DFT results

## HgIrLu2 (P4/mmm)
r2SCAN results
net magnetic moment μ: 0.00 μB/atom